First-principles data

According to optB86b-vdW, ThCl2 [P6_3/mmc] has a magnetization M of 0.0 Bohr magnetons per atom.
At the hybrid DFT (HSE06) level, MgBeMn2Al4Mo3O16 [P3m1] shows a computed smallest valence-to-conduction band separation at the same k-point of 2.57 eV, a computed band gap with SOC of 2.38 eV, a volumetric mass density of 4.84 g/cm^3 and an energy relative to the most stable decomposition products of 29 meV per atom.